* cubic CaYIr4 (space group F-43m): r2SCAN unscreened free-carrier plasma energy ħω_p 3.45 eV, −ε′/ε″ (633 nm) 0.45, solar-weighted absorptance of an optically thick sample 32 %, visible light transmission (VLT) through a 10 nm film 13 %, mean ε2 over 800–2500 nm (interband only, no Drude term) 56